Simulation summary

[DFT-HSE06] orthorhombic Au3Ag3Pt2 (#47): theoretical electronic band gap = 0.00 eV
[DFT-HSE06] cubic NiMgCaH4 (#198): theoretical electronic band gap = 2.86 eV
[DFT-HSE06] cubic CdIrLiH6 (#216): theoretical electronic band gap = 4.42 eV
[DFT-HSE06] orthorhombic MnCuTl2Br5 (#36): theoretical electronic band gap = 2.90 eV
[DFT-HSE06] rhombohedral Ac3HoK4S8 (#166) (remark: 4f levels left out): theoretical electronic band gap = 3.47 eV
[DFT-HSE06] monoclinic Lu2GeO5 (#15): theoretical electronic band gap = 5.55 eV
[DFT-HSE06] trigonal NpCdTlCl6 (#163): theoretical electronic band gap = 3.35 eV
[DFT-HSE06] rhombohedral TlCmTe2 (#166): theoretical electronic band gap = 1.10 eV
[DFT-HSE06] RbFeRu2O8 (C2/m): theoretical electronic band gap = 1.78 eV
[DFT-r2SCAN] tetragonal Au2ScSb (#123): theoretical electronic band gap = 0.00 eV
[DFT-HSE06] cubic SnCuPtRh (#216): theoretical electronic band gap = 0.00 eV
[DFT-HSE06] RbMnI3 (P-1): theoretical electronic band gap = 4.32 eV
[DFT-r2SCAN] NbMnCoIr (Pmmm): theoretical electronic band gap = 0.00 eV
[r²SCAN+rVV10] tetragonal AmCsCl3 (#127): theoretical electronic band gap = 0.93 eV
[DFT-r2SCAN] Ta2FeCo (Amm2): theoretical electronic band gap = 0.00 eV
[DFT-r2SCAN] ScGa2 (Imma): theoretical electronic band gap = 0.00 eV